Calculated properties

At the r2SCAN+rVV10 level, CaTiSb3 (Pbcm) shows a mean Bader charge on calcium atoms of 1.40 e, a mean Bader charge on titanium atoms of 1.24 e and a mean Bader charge on antimony atoms of -0.88 e. According to r2SCAN+U, BiMo$_2$F$_{11}$ (Ibam, #72) has a mean Bader charge on bismuth atoms of 2.39 e, a mean Bader charge on molybdenum atoms of 2.68 e and a mean Bader charge on fluorine atoms of -0.71 e. At the DFT-r2SCAN level, Mn$_{16}$GeC$_4$ (C2/m, #12) shows a mean Bader charge on manganese atoms of 0.45 e, a mean Bader charge on germanium atoms of -0.94 e and a mean Bader charge on carbon atoms of -1.56 e. According to r2SCAN+rVV10, K$_3$Tl$_4$InBr$_8$ (R$\bar{3}$m, #166) has a mean Bader charge on potassium atoms of 0.84 e, a mean Bader charge on thallium atoms of 0.67 e, a mean Bader charge on indium atoms of 0.71 e and a mean Bader charge on bromine atoms of -0.74 e.